Formula  Space group  Case  Theory  Remark  E_vac − E_F [eV]
TiGeSi (100) surface  Fdd2  3.7 Å slab  DFT (PBE)  -  4.0
CoNiGe2  Pmc21  (010) surface, 5.9 Å film  DFT (PBEsol)  -  4.4
Cu5Ni2 (100) surface  C2/m  8.2 Å slab  DFT-LDA  -  4.9
H2CoO2  P-3m1  sheet, 2 layers  r2SCAN+rVV10  -  1.9
Ti2HfN3 (110) surface  I4/mmm  4.4 Å slab  DFT (PBE)  -  2.4
TiIrO4  I-4m2  (100) surface, 5.8 Å film  vdW-DF2  -  6.0
TaSi2  -  (001) film, about 9 Å thick  DFT (PBE)  -  4.3
Mg5In  P-62m  (10-10) surface, 4.8 Å film  DFT (PBE)  -  3.6
RuMoN2 (11-20) surface  P6_3/mmc  4.3 Å slab  r2SCAN+rVV10  -  4.4
FeSi-type BeAu (001) surface  -  7.0 Å slab  DFT (PBEsol)  -  4.9
Sn3VS8  P-3m1  atomically thin sheet, number of layers: 1  DFT-LDA  doubtful: the cell's symmetry or starting geometry may have kept it from a lower structure  6.5
YB2  -  (11-20) film, about 10 Å thick  WC  -  3.0
TaTiSi2  Cmmm  (100) surface, 8.9 Å film  DFT (PBE)  -  4.1
Nb2Mn  P-3m1  (0001) surface, 8.5 Å film  DFT (PBE)  doubtful  3.6
Cu4Ni (10-11) surface  R-3m  8.6 Å slab  DFT (PBEsol)  -  4.7
MoP  P-6m2  (11-20) surface, 8.1 Å film  DFT (PBE)  -  4.6